- rock-salt CsCl (Fm-3m), (110) surface, 4.9 Å film: GGA-PBEsol mean distance to the nearest neighbour 3.247 Å, distance between the film's outermost nuclei 2.240 Å, shortest distance between two atoms 3.247 Å
- L10 CoNi(110), 10.3 Å thick film: GGA-PBEsol mean distance to the nearest neighbour 2.386 Å, distance between the film's outermost nuclei 8.504 Å, shortest distance between two atoms 2.363 Å
- TiW3Te6S2, sheet: GGA-PBEsol mean distance to the nearest neighbour 2.546 Å, height between the outermost atoms 3.758 Å, lattice constant a 6.911 Å, lattice constant b 11.98 Å, mean distance from W to its 6 nearest neighbours 2.652 Å, mean distance from Ti to its 6 nearest neighbours 2.638 Å
- Pt2Si(100) (#139), 9.9 Å thick film: GGA-PBE mean distance to the nearest neighbour 2.461 Å, distance between the film's outermost nuclei 8.032 Å, shortest distance between two atoms 2.428 Å
- LiSbTe2(100) (#113), 3.7 Å thick film: GGA-PBEsol mean distance to the nearest neighbour 2.773 Å, distance between the film's outermost nuclei 1.573 Å, shortest distance between two atoms 2.770 Å
- TiNbN2 (P3m1), (11-20) surface, 8.0 Å film: GGA-PBE mean distance to the nearest neighbour 1.955 Å, distance between the film's outermost nuclei 6.604 Å, shortest distance between two atoms 1.895 Å
- TaWO4(010) (#65), 10.7 Å thick film: GGA-PBE mean distance to the nearest neighbour 1.979 Å, distance between the film's outermost nuclei 10.01 Å, shortest distance between two atoms 1.878 Å
- KAgBr2(10-10) (#164), 11.0 Å thick film: r²SCAN mean distance to the nearest neighbour 2.940 Å, distance between the film's outermost nuclei 9.643 Å, shortest distance between two atoms 2.807 Å
- Bi2SeTe2 (#160), nanosheet, thickness 1 layer: rev-vdW-DF2 mean distance to the nearest neighbour 3.033 Å, height between the outermost atoms 7.470 Å, lattice constant a 4.307 Å
- CoGe2 (P-3m1), (10-10) surface, 13.1 Å film: GGA-PBE mean distance to the nearest neighbour 2.316 Å, distance between the film's outermost nuclei 11.63 Å, shortest distance between two atoms 2.256 Å
- TaNb3AsP3 (Cm), (010) surface, 8.4 Å film: GGA-PBEsol mean distance to the nearest neighbour 2.469 Å, distance between the film's outermost nuclei 7.024 Å, shortest distance between two atoms 2.381 Å
- ZrTiNbN3 (Imm2), (010) surface, 8.9 Å film: GGA-PBE mean distance to the nearest neighbour 2.142 Å, distance between the film's outermost nuclei 6.839 Å, shortest distance between two atoms 2.084 Å